monoclinic Cu5Mn (space group #12), (001) surface plane | DFT-r2SCAN | r2SCAN molecular adsorption energy of CH4: -0.07 eV